α-GaN, Ga-site Cd neighboring N-site P (Cd_Ga–P_N), charge 0, spin 1/2, about Cs symmetry, nucleus: P with 3 Ga at 2.22 to 2.23 Å and 1 Cd at 2.42 Å, part of the defect and with the most spin / r²SCAN on HSE06 geometries (remark: the isotropic part lacks core polarization) / A_iso(³¹P) 165 MHz / b(³¹P) (A∥ = a + 2b) 179 MHz
zinc-blende InP, P-site Si (Si_P), charge 0, spin 1/2, about Cs symmetry, nucleus: P with 4 In at 2.56 to 2.57 Å, 4.2 Å from the atom with the most spin, mean of 2 alike / DD-PBE0 on HSE06 geometries (remark: sensitive to the k-mesh; the isotropic part lacks core polarization) / A_iso(³¹P) 13.0 MHz / b(³¹P) (A∥ = a + 2b) 20.3 MHz
cubic GaP, Ga-site Cd neighboring Ga-site Mg (Cd_Ga–Mg_Ga), charge -1, spin 1/2, about Cs symmetry, nucleus: P with 2 Ga at 2.30 to 2.31 Å, 1 Mg at 2.49 Å and 1 Cd at 2.52 Å, with the most spin / r²SCAN on HSE06 geometries (remark: the isotropic part lacks core polarization) / A_iso(³¹P) 94.2 MHz / b(³¹P) (A∥ = a + 2b) 101 MHz
bixbyite In2O3, O-site P (P_O), charge +2, spin 1/2, about C1 symmetry, nucleus: P with 1 O at 1.61 Å and 3 In at 2.36 to 2.74 Å, part of the defect and with the most spin / hybrid DFT (HSE06) (remark: this charge is never the stable one; the isotropic part lacks core polarization) / A_iso(³¹P) 86.4 MHz / b(³¹P) (A∥ = a + 2b) 224 MHz